Simulation summary

r2SCAN with HSE06 band edges predicts that the V_Zn defect in Zn2WO4 (zinc tungsten oxide) (space group C2/c, No. 15) (in the growth limit that most favours this defect) has an E_f(q = 0, EF = E_VBM) of 1.00 eV, an E_f(q = -1, EF = E_VBM) of 1.95 eV and an E_f(q = -2, EF = E_VBM) of 3.00 eV.